First-principles data

formula, space group, system, functional, remark, result, experimental value
PtCu2, I41/amd, "(001) surface, 11.1 Å film", hybrid DFT (HSE06), -, density of states N(E) averaged over approximately EF ± 0.2 eV 0.300 states/eV per atom, -
Li2MnSnSe4, I-4, "neutral Se self-interstitial (Se(i)), 32-atom cell", DFT (PBEsol), -, calculated energy gap between occupied and unoccupied states 0.068 eV, -
CsRbTe3, Cmc2_1, -, PET-OMAD-S (machine-learned potential), -, formation energy from the elements -0.73 eV atom⁻¹, -
SrMgSn, Pnma, "(001)-oriented surface, 8.7 Å film", SevenNet-l3i5 (machine-learned potential), -, surface energy σ 0.51 J/m^2, -
CaPbTeS, P4/mmm, -, DFT (PBEsol), -, compression modulus 49 GPa, -
Pb7S2Se3Te2, P-1, "Bi substituting for Se (site 1 of 2), 1 in 6", DFT (PBEsol), -, substitution energy E_sub 1.96 eV, -
rock-salt InAs, Fm-3m, "substitutional Si on the In site (Si(In)), 6.25% Si", DFT (r2SCAN), "doubtful: the k-mesh, or the interpolation on it, may be too coarse", density of states N(E) averaged over approximately EF ± 0.4 eV 0.498 states/eV per atom, -
scheelite-type CaMoO4, -, -, DFT (r2SCAN), -, Hill shear modulus 41.17 GPa; polycrystalline Young's modulus (Hill) 106.3 GPa; single-crystal elastic constant C11 151.5 GPa; single-crystal elastic constant C12 66.25 GPa; single-crystal elastic constant C13 49.98 GPa; single-crystal elastic constant C33 133.6 GPa, "shear modulus 40 GPa (tetragonal, single crystal, 298 K, Hill average of single-crystal constants, adiabatic, ultrasonic pulse), Young's modulus 103 GPa, C11 145 GPa (tetragonal 4/m, single crystal), C12 64.8 GPa (single crystal, 293 K), C13 46.6 GPa (tetragonal, single crystal, 298 K), C33 126 GPa (single crystal, 293 K)"
Pd5HgAs, P4/mmm, "neutral Hg-on-Pd antisite (11-fold site), 28-atom cell, from the pure elements", hybrid DFT (HSE06), doubtful: it includes the strain energy of another functional's geometry, formation energy 0.78 eV, -
Ru2NiCu5, P3m1, -, DFT (PBEsol), -, average volume per atom 11.9 Å³/atom, -
Hf3Rh2Al3, P-62m, -, DFT (r2SCAN), -, a-axis lattice constant 7.129 Å; unit-cell parameter c 3.262 Å, -
Cu4Zn4Al, I4/mmm, "(110)-oriented surface, 11.0 Å film", PET-MAD-S 1.6 (machine-learned potential), -, surface energy σ 1.52 J/m^2, -
VSiO3, C2/c, "(001) surface, 9.9 Å film", hybrid DFT (HSE06), not the ground state, ionization potential 4.41 eV, -
Zn7Al, I4/mmm, "(100)-oriented surface, 3.9 Å film", r2SCAN+D3(BJ), -, electron work function 4.28 eV, -
Al8P3As4Sb, Pm, "neutral P vacancy (V(P)) (site 2 of 3), 64-atom cell, from the pure elements", TM, doubtful: it includes the strain energy of another functional's geometry, formation energy 3.77 eV, -
PtZn3, C2/m, "neutral Zn vacancy (V(Zn)) (site 1 of 3), 32-atom cell, Pt-rich", DFT (r2SCAN), -, formation energy 0.15 eV, -